Computed values

At the r2SCAN level, Ag segregant at the Ta-terminated Rh(111)/WC-type TaN(0001) coincidence interface (substituting on the most compressed Rh site, one solute atom per 1.00 nm², matched at 16:13 surface cells, rotated by 13.9°, TaN strained by 1.5% and 1.5%) (remark: not checked against measurements; an idealized interface, with no sites tried inside the TaN) shows an impurity segregation energy with respect to the substitutional position in bulk Rh (negative = attractive) of -0.23 eV.